Simulation summary

Compound, Space group, Functional, Enthalpy of mixing ΔH_mix from the R3 end members NaAlPb2O6 and NaAlSn2O6 [meV per atom]
rhombohedral NaAlSnPbO6, "R3, no. 146", DFT-LDA, -6.640